Computed values

gaseous GaH2(OH2), name: aquadihydridogallium
functional: r2SCAN-D4//ωB97X-D3(BJ)
remark: not checked against measurements
vertical ionization potential: 7.23 eV
adiabatic ionization energy (AIE): 5.91 eV
EA_vert: 0.13 eV
AEA (anion consists of loosely bound fragments): 1.21 eV
anion VDE (anion is a weakly bound complex of fragments): 2.05 eV

gaseous Zr(NMe2)2(OH)2, name: bis(dimethylamido)dihydroxozirconium
functional: B2GP-PLYP-D3(BJ)//ωB97X-D3(BJ)
remark: not checked against measurements
vertical ionization potential: 7.74 eV
adiabatic ionization energy (AIE): 7.01 eV